Calculated properties

According to r²SCAN, the (101) surface of Na4Al2TaNbO10 [Pm] has a surface energy γ of 1.17 J/m².
At the r2SCAN with the gap of HSE06, with independent particles level, Hf₂ON₂ [P3̄c1, #165] shows an imaginary refractive index k of the film at 365 nm of 0.00 and a n_film(365 nm) of 2.95.
At the r2SCAN+rVV10 level, niobium(III) iodide [Pmmn, #59] shows an atomic volume of 36.0 Å3/atom.
At the DD-RSH-CAM with spin-orbit coupling level, SrTiB₂O₆ [R3̄, #148] shows a theoretical difference between the lowest direct and fundamental band gaps (E_dir − E_g) in DD-RSH-CAM of 0.11 eV.
At the r²SCAN level, Sc₂AsTe [R3̄m, #166] shows a shear modulus of 53 GPa and a Young's modulus (Y) of 130 GPa.
At the r²SCAN level, the tungsten osmium boride WOsB₄ [P6̄m2, #187] shows a shear modulus of 247 GPa and a Young's modulus (Y) of 595 GPa.
According to r²SCAN, the (101̄2) face of magnesium aluminum boride MgAlB₄ [P6/mmm, #191] has a surface energy γ of 2.16 J/m².
At the r2SCAN+D4 level, the yttrium bismuth telluride Y₂Bi₂Te₃ [R3̄m, #166] shows a magnetization M of 0.00 Bohr magnetons per atom.
At the r²SCAN level, the radium copper oxide RaCu₂O₄ [Cmmm, #65] (temperature: 300) shows a highest principal lattice thermal conductivity (LTC) at 300 K from an r2SCAN phonon BTE calculation of 25.76 W/m·K, an average LTC at 300 K excluding isotope scattering, from r2SCAN Boltzmann transport calculations of 11.57 W/m·K, a four-phonon contribution to the total scattering rate of heat-carrying phonons at 300 K (BTE, r2SCAN) of 11.0 %, a thermal-conductivity-weighted median phonon mean free path at 300 K from r2SCAN BTE calculations of 14.4 nm, a lattice thermal conductivity κ_a at 300 K from r2SCAN BTE calculations of 25.76 W/m·K and a κ_L along b at 300 K (r2SCAN, phonon BTE) of 3.66 W/m·K.
According to r2SCAN+rVV10, the thallium palladium selenide TlPd₂Se₃ [P3̄m1, #164] has an atomic volume of 22.6 Å3/atom.
At the r²SCAN level, the tantalum molybdenum nitride Ta₃Mo₃N₄ [P4mm, #99] shows a theoretical band gap of 0.00 eV.
At the r²SCAN level, MoSi2-type PdZr₂ [I4/mmm, #139] shows a mass per unit volume of 7.98 g/cm^3, a decomposition energy (negative if stable) of -34 meV per atom, an energy of cohesion of 5.64 eV atom⁻¹ and a density of states at the Fermi level of 0.61 per eV per atom. In the lab, PdZr2 (amorphous) shows a density of 7.84 g/cm³ (melt-spun metallic glass, nominal composition).
According to GGA-PBEsol, the (100) face of bismuth rhodium oxide Bi₃Rh₃O₁₁ [Pn3̄, #201] (remark: perhaps lowered by a distortion) has a surface energy γ of 1.01 J/m².
At the r²SCAN level, the (110) face of scandium iridium germanide Sc₄Ir₇Ge₆ [Im3̄m, #229] shows a surface energy γ of 1.97 J/m².
According to HSE, HgGe₂O₅ [Pbam, #55] has a theoretical smallest direct gap of 2.49 eV, a mass per unit volume of 8.01 g/cm^3 and a decomposition energy (negative if stable) of 74 meV per atom.
According to r²SCAN, ZrN [P63/mmc] has a bulk modulus B_0 of 260 GPa. As measured, ZrN (cubic rocksalt, Fm-3m) has a bulk modulus of 249 GPa.